First-principles data

* KPbInBr6 (P-31c, #163): r2SCAN+rVV10 shifted to the HSE06 gap optical absorption edge at 1 μm⁻¹ (direct transitions only) 3.82 eV, calculated onset energy in excess of the band gap E_g 0.13 eV, optical absorption edge at 10 μm⁻¹ (direct transitions only) 3.90 eV, direct contribution to the absorption coefficient at 589 nm 0.00 per μm, photovoltaic efficiency limit of a 0.5 μm film from direct optical transitions 0.2 %
* BaPt2Ge (Pmmn): r²SCAN DOS(E_F) 0.35 per eV per atom
* Pt5ZnGa2 (Cmmm): r²SCAN (remark: metallic, and in good metals electrons carry most of the heat) K/μ 2.80, longitudinal elastic wave velocity (v_l) 4.39 km/s, speed of sound (transverse waves) 2.16 km/s, mean sound velocity v_m 2.43 km/s, Debye temperature (Θ_D) 295 K, minimum phonon thermal conductivity 0.81 W m-1 K-1
* Y3Co3Cu (Cmcm, #63): r²SCAN magnetic moment per atom 0.00 μB/atom